First-principles data

| Formula | Symmetry | Case | Theory | Result |
|---|---|---|---|---|
| Hf3TiC4 | Pmmm | +1% (001) biaxial strain | PBE | electronic density of states near the Fermi level (within about 0.2 eV) 0.138 states/eV per atom |
| AuYH4 | Cmmm | at 4.5 GPa | PBE | electronic density of states near the Fermi level (within about 0.2 eV) 0.092 states/eV per atom |
| NbRh | P4/mmm | - | PBE | electronic density of states near the Fermi level (within about 0.2 eV) 0.847 states/eV per atom; avg. Fermi velocity vF 5.895 10⁵ m/s; direction-averaged Drude plasma frequency 7.459 eV; intraband plasma energy for polarisation parallel to the basal plane 7.401 eV; bare c-axis plasma frequency ωp,c 7.574 eV; direction-averaged ρλ 5.799 10⁻¹⁶ Ω m² |
| rock-salt HfC | - | - | LAK | electronic density of states near the Fermi level (within about 0.2 eV) 0.110 states/eV per atom |